Calculated properties

crystal & space group & functional & formation energy from the elements [eV per atom] \\
\hline
ZnHOF & Pmn21 & SevenNet-0 (machine-learned potential) & -1.65 \\
ScPdGe & P-62m & DFT-HSE06 & -1.08 \\
Ag2HfSe3 & Imm2 & MACE-MPA-0 (machine-learned potential) & -0.58 \\
Ga2PSb & Pmc21 & DFT-r2SCAN & -0.32 \\